Calculated properties

Within DFT (PBEsol), antimony replacing tellurium (Sb_{Te}) (next to 2 Nb and 1 V) in a sheet of niobium vanadium telluride (Nb3VTe8) (4.17% Sb doping) (remark: not the ground state; doubtful: the cells may differ in a second way, such as a distortion that only some of them made, so their differences needn't come from the stated change) is found to have a WF of 4.59 eV.
Within DFT-LDA, the (1 0 0) surface of titanium gallium nitride (Ti3GaN) (P4/mbm) (film thickness 14.1 Å) (remark: doubtful: it includes the strain energy of another functional's geometry) is found to have a surface formation energy of 2.49 J/m2.
Within HSEsol, a neutral tellurium monovacancy (V_{Te}) (site 2 of 2) in lanthanum tin bismuth telluride (La8SnBi3Te4) (R-3m) (32-site supercell) is found to have a D(E) averaged from about 0.4 eV below to about 0.4 eV above E_F of 0.377 states/eV per atom.
Within r2SCAN+D3(BJ), a 2D sheet of HfZrSSe3 (Cm) (number of layers: 3) is found to have an average distance from each atom to its closest neighbor of 2.608 angstrom, a vertical distance between the top and bottom atoms of 15.47 angstrom and a mean interlayer d-spacing of 6.147 angstrom.
Within HSE06 hybrid DFT, an In5PAs4(1 0 0) slab (Imm2) (film thickness 8.5 Å) is found to have a theoretical lowest direct band-gap energy E_dir of 1.563 eV.
Within vdW-DF, indium telluride (In2Te3) (R-3c) is found to have a D(E) averaged from about 0.2 eV below to about 0.2 eV above E_F of 0.145 states/eV per atom.
Chlorine replacing selenium (Cl_{Se}) (site 3 of 3) in In6GaTe4Se3 (Cm) (substitution level 1/9) was studied in DFT (PBEsol), where its cell length a equals 7.358 angstrom, its lattice parameter b equals 4.263 angstrom, its cell length c equals 24.04 angstrom, its mean dopant-site bond length (CN = 6) equals 3.017 angstrom and its relative variation of the volume per atom equals 0.858 %.
Within r2SCAN meta-GGA, a (101)-oriented film of intermetallic NbRh (ca. 11 Å thick, outermost niobium exchanged for tantalum) is found to have a WF of 4.49 eV.